Calculated properties

CHGNet 0.3.0 (machine-learned potential) gives NbV3Ni8 (Immm) (+0.5% biaxial strain in the (001) plane) (remark: without LO-TO splitting) a maximum zone-center phonon frequency (no LO-TO splitting) of 248 cm-1.